Within harmonic transition-state theory on rev-vdW-DF2, the reaction cyclo[CH2CH2CH2CH2CH2CH2CH2CH2]* → cyclo[CH2CH2CH2CH2CH2CH2CH2CH]* + H* on Ru(0001) (remark: this method missed its lab check on barriers) is found to have a log10 of the forward rate constant in s⁻¹ (200 °C) of 6.7, a log10 of the forward rate constant in s⁻¹ (300 °C) of 7.8, a log10 of the forward rate constant in s⁻¹ (400 °C) of 8.6, a log10 of the backward rate constant in s⁻¹ (300 °C, per site at unit coverages) of 5.8 and a log10 of the reaction probability per collision from the gas (300 °C) of -1.4.
Within r2SCAN+rVV10, a surface Al atom (bonded to 3 N, and to O of the adsorbate; 0.1 Å above the adsorbate-free surface's top heavy atom) beside reacted iPrOH (split into C3H7O (on Al) and H (on N)) on pristine AlN(101̄0) (1.08 nm⁻² coverage) (remark: other products may be lower) is found to have a shortest bond length Al-N of 1.88 Å, a longest bond length Al-N of 1.92 Å and a bond length Al-O (to the adsorbate) of 1.72 Å.